{"formula": "AgAl2AsTe2", "sg": "I-4m2", "xc": "r2SCAN+rVV10", "mass per unit volume [g cm⁻³]": 4.94, "ΔE vs. competing phases [meV atom⁻¹]": 37, "cohesion energy [eV per atom]": 3.55}
{"formula": "LaPtSb", "sg": "F-43m", "xc": "r2SCAN meta-GGA", "mass per unit volume [g cm⁻³]": 9.47, "ΔE vs. competing phases [meV atom⁻¹]": 43, "cohesion energy [eV per atom]": 5.35}
{"formula": "Cs2Co3CuAs4", "sg": "C222", "xc": "r2SCAN meta-GGA", "mass per unit volume [g cm⁻³]": 5.90, "ΔE vs. competing phases [meV atom⁻¹]": 36, "cohesion energy [eV per atom]": 3.42, "D(EF) [per eV per atom]": 0.52}
{"formula": "Sr2TiMoO6", "sg": "Fm-3m", "xc": "r2SCAN meta-GGA", "mass per unit volume [g cm⁻³]": 5.61, "ΔE vs. competing phases [meV atom⁻¹]": 8, "cohesion energy [eV per atom]": 6.14, "D(EF) [per eV per atom]": 0.23}
{"formula": "Sc4TiTaMo4C10", "sg": "P2/m", "xc": "r2SCAN meta-GGA", "mass per unit volume [g cm⁻³]": 6.89, "ΔE vs. competing phases [meV atom⁻¹]": 12, "cohesion energy [eV per atom]": 6.93, "D(EF) [per eV per atom]": 0.54}
{"formula": "Hg3Cd3Zn2S8", "sg": "R3m", "xc": "r2SCAN+rVV10", "mass per unit volume [g cm⁻³]": 5.82, "ΔE vs. competing phases [meV atom⁻¹]": 27, "cohesion energy [eV per atom]": 2.74}
{"formula": "Bi3PdGe2Sb3O18", "sg": "P312", "xc": "r2SCAN+rVV10", "mass per unit volume [g cm⁻³]": 7.38, "ΔE vs. competing phases [meV atom⁻¹]": 15, "cohesion energy [eV per atom]": 4.48}
{"formula": "Li2Ti3Pd2AuIn2Al", "sg": "I-4m2", "xc": "r2SCAN meta-GGA", "mass per unit volume [g cm⁻³]": 7.47, "ΔE vs. competing phases [meV atom⁻¹]": 45, "cohesion energy [eV per atom]": 3.88}
{"formula": "Mn4SbTe4", "sg": "I-4", "xc": "r2SCAN meta-GGA", "mass per unit volume [g cm⁻³]": 4.98, "ΔE vs. competing phases [meV atom⁻¹]": 259, "cohesion energy [eV per atom]": 3.01, "D(EF) [per eV per atom]": 0.30}
{"formula": "TiSi5O12", "sg": "C2", "xc": "r2SCAN meta-GGA", "mass per unit volume [g cm⁻³]": 2.63, "ΔE vs. competing phases [meV atom⁻¹]": 32, "cohesion energy [eV per atom]": 6.49}
{"formula": "P2Se3 (diphosphorus triselenide)", "sg": "P2_1/c", "xc": "r2SCAN+rVV10", "mass per unit volume [g cm⁻³]": 3.93, "ΔE vs. competing phases [meV atom⁻¹]": -2, "cohesion energy [eV per atom]": 3.11}
{"formula": "Ba2Pb", "sg": "P6_3/mmc", "xc": "HSE06 hybrid DFT", "mass per unit volume [g cm⁻³]": 6.15, "ΔE vs. competing phases [meV atom⁻¹]": 45}
{"formula": "MgHfF6", "sg": "Fm-3m", "xc": "r2SCAN meta-GGA", "mass per unit volume [g cm⁻³]": 4.18, "ΔE vs. competing phases [meV atom⁻¹]": -10, "cohesion energy [eV per atom]": 5.66}
{"formula": "KAlV3O8", "sg": "Cm", "xc": "r2SCAN+U", "mass per unit volume [g cm⁻³]": 4.09, "ΔE vs. competing phases [meV atom⁻¹]": 24}
{"formula": "Y2W3O12", "sg": "C2/c", "xc": "r2SCAN meta-GGA", "mass per unit volume [g cm⁻³]": 6.68, "ΔE vs. competing phases [meV atom⁻¹]": -19, "cohesion energy [eV per atom]": 6.76, "measured": "Y2W3O12 (Pbcn): density = 4.4 g/cm³"}
{"formula": "Pd2P3S", "sg": "C2/c", "xc": "r2SCAN+rVV10", "mass per unit volume [g cm⁻³]": 5.36, "ΔE vs. competing phases [meV atom⁻¹]": 10, "cohesion energy [eV per atom]": 4.26}
{"formula": "RaZrSe3", "sg": "P6_3/mmc", "xc": "r2SCAN+rVV10", "mass per unit volume [g cm⁻³]": 6.32, "ΔE vs. competing phases [meV atom⁻¹]": 22, "cohesion energy [eV per atom]": 5.04, "D(EF) [per eV per atom]": 0.03}
{"formula": "KZnH3", "sg": "Pnma", "xc": "r2SCAN meta-GGA", "mass per unit volume [g cm⁻³]": 2.30, "ΔE vs. competing phases [meV atom⁻¹]": -2, "cohesion energy [eV per atom]": 2.10}
{"formula": "ScSbTe3", "sg": "C2/c", "xc": "r2SCAN+rVV10", "mass per unit volume [g cm⁻³]": 5.53, "ΔE vs. competing phases [meV atom⁻¹]": 22, "cohesion energy [eV per atom]": 3.67}
{"formula": "LiTiNbO5", "sg": "I4/m", "case": "no spin", "xc": "r2SCAN meta-GGA", "mass per unit volume [g cm⁻³]": 3.87, "cohesion energy [eV per atom]": 6.26}
{"formula": "CsScO(CO3)", "sg": "P-62m", "xc": "r2SCAN+rVV10", "mass per unit volume [g cm⁻³]": 4.13, "ΔE vs. competing phases [meV atom⁻¹]": 110, "cohesion energy [eV per atom]": 5.92}
{"formula": "In6ReO12", "sg": "R-3", "xc": "r2SCAN meta-GGA", "mass per unit volume [g cm⁻³]": 7.57, "ΔE vs. competing phases [meV atom⁻¹]": 42, "cohesion energy [eV per atom]": 4.71}
{"formula": "LiIn4Se5", "sg": "I4/m", "xc": "r2SCAN meta-GGA", "mass per unit volume [g cm⁻³]": 6.04, "cohesion energy [eV per atom]": 3.11, "D(EF) [per eV per atom]": 0.283}
{"formula": "LiMgAlP2", "sg": "I-4", "xc": "r2SCAN meta-GGA", "mass per unit volume [g cm⁻³]": 2.09, "ΔE vs. competing phases [meV atom⁻¹]": 67, "cohesion energy [eV per atom]": 3.50}